Calculated properties

PET-MAD-S 1.6 (machine-learned potential) run on monoclinic Y6ScGaN8 in P2/m finished: ΔEf = -1.74 eV/atom